Simulation summary

Task: estimate the HSE06 result for an O vacancy with added 2 H near the interface of amorphous SiO2 on amorphous InGaZnO4 (2.2 Å into the amorphous InGaZnO4 from interface 1) (remark: one site in one model; a lower structure may be missing; the passivant doesn't stay bonded at the defect; includes a wider rearrangement of the stack; an unsure charge correction; not checked against measurements).
Answer: E_bind(2 H) referenced to free atoms, positive for binding, at E_F = E_V of a-InGaZnO4 11.40 eV and binding energy of 2 H relative to free atoms (positive = bound), with the Fermi level at midgap of amorphous InGaZnO4 8.78 eV

Task: estimate the PBEsol result for antipolar Pbca ZrO2 co-doped with 6.25% La and 3.12% Si on the cation sublattice and charge-compensated by 1.56% vacancies on the O sublattice (stress-free, one quasi-random Zr29La2SiO63 cell) (remark: not checked against measurements).
Answer: energy difference from the polar Pca2_1 phase, E − E(Pca2_1) -1.0 meV per formula unit

Task: estimate the PBE0-D3(BJ) result for gaseous MoHCl3(NCMe)2 (NCMe: acetonitrile).
Answer: Mo-L bond length (L bound through H) 1.680 Å, shortest Mo-Cl distance, centre to ligand 2.304 Å, longest molybdenum-chlorine distance from centre to ligand 2.337 Å, Mo-L bond length (L bound through N) 2.167 Å, intrinsic atomic orbital (IAO) charge of the central Mo atom 1.08 e and Bader charge of the central Mo atom 1.90 e

Q: What does r2SCAN+rVV10//rev-vdW-DF2 give for Ru(10-11) with adsorbed CH3CH2CH2CH2 (remark: the same calculation in rev-vdW-DF2 missed its lab check)?
A: The ΔE_form (ref. CH4(g) and H2(g)) is 1.60 eV.

Q: What does HSE06 give for Ge-doped wurtzite AlN with Ge on 6.25% of cation sites and charge-compensating vacancies on 2.08% of cation sites (stress-free, one quasi-random Al44Ge3N48 cell) (remark: the same calculation in r2SCAN+rVV10 missed its lab check)?
A: The ε_∞ perpendicular to c is 4.19 and the electronic dielectric constant along [0001] is 4.36.

Q: What does harmonic transition-state theory on rev-vdW-DF2 give for the CH3OH* + F* → CH3O* + HF* step on the (111) surface of Mo (remark: this method missed its lab check on barriers; a lower minimum lies just before the saddle)?
A: The log10 of the forward rate constant in s⁻¹ at 200 °C, per site at unit coverages is 8.7, the log10 of the forward rate constant in s⁻¹ at 300 °C, per site at unit coverages is 9.4 and the log10 of the forward rate constant in s⁻¹ at 400 °C, per site at unit coverages is 9.8.

Task: estimate the r2SCAN+rVV10 result for single Cd adatom on freestanding single-layer h-BN with an B-centred tetravacancy (central B and its three neighbours removed) (at the transition state for passing through).
Answer: distance of the atom from the monolayer mid-plane 0.00 Å, net Bader charge of Cd 0.25 e, Hirshfeld moment on Cd 0.00 μ_B, total spin magnetic moment 0 μ_B, shortest Cd-B distance 2.42 Å and deformation energy of the sheet 0.84 eV

Q: What does PBE0-D3(BJ)//ωB97X-D3(BJ) give for H atom elimination from Rh(O)H upon gas-phase electron capture to leave the RhO⁻ anion (remark: not checked against measurements)?
A: The thermochemical threshold at 0 K is 1.13 eV.

Q: What does HSE06 give for N on Al's site in wurtzite AlN [P63mc] (net spin 0 μB at charge 0 and 1 μB at charge -1, in a metastable form at charge 0) (remark: a lower electronic state was found; such barriers missed their lab check, and real ones can be far lower)?
A: The classical electron trapping barrier from configuration-coordinate potential energy curves, defect charge 0 before capture is 1.48 eV, the Marcus electron-capture barrier, q = 0 is 0.96 eV, the classical hole-capture energy barrier from the crossing of the configuration-coordinate curves, initial charge -1 is 0.69 eV and the Marcus barrier for valence-band hole capture by the -1 charge state is 0.40 eV.

Task: estimate the rev-vdW-DF2 result for SiH2Cl on the Si-terminated TiSi2(111) slab (Strukturbericht C54, initial Br adatom density 8.8 per nm²) (1.36 nm² cell) (remark: the surface itself rearranges; the layer has a lower arrangement that the search missed; the search may have missed a lower arrangement of the layer; may include a further rebuilding of the surface; the layer is metastable).
Answer: total net Bader charge summed over the adsorbate atoms 0.12 e, ΔΦ_ads 0.06 eV and top harmonic vibrational frequency of the adsorbed species 2189 cm⁻¹

Q: What does r2SCAN+rVV10 give for the polar Pca2₁ phase of Hf0.5Zr0.5O2 with 6.25 cat.% Sc and compensating vacancies on 1.56% of O sites ((001) film at +1% biaxial strain, one quasi-random Hf15Zr15Sc2O63 cell)?
A: The average effective coordination number of Sc is 6.1, the mean bond length of scandium atoms is 2.144 Å, the average effective coordination number of Hf is 6.7, the mean bond length of hafnium atoms is 2.136 Å, the average effective coordination number of Zr is 6.6 and the mean bond length of zirconium atoms is 2.148 Å.

Q: What does r²SCAN give for a Ga atom (bonded to 4 O; to 5 O without the defect; 2.49 Å from the defect) at an O vacancy holding two H (charge 0; as two H on metals; the missing O was bonded to 2 Ga and 1 Zn; nearest metals Ga at 1.9 Å, Zn at 2.1 Å, Ga at 2.5 Å, Ga at 3.1 Å and Zn at 3.4 Å) in InGaZnO4 (amorphous) (remark: not checked against measurements; a learned potential made the glass; with the core hole its sign may differ)?
A: The initial-state contribution to the Ga 1s binding energy shift from the average over Ga atoms in the defect-free film is 0.53 eV and the Ga 1s binding energy shift in the initial-state approximation, relative to the same atom without the defect is 0.38 eV.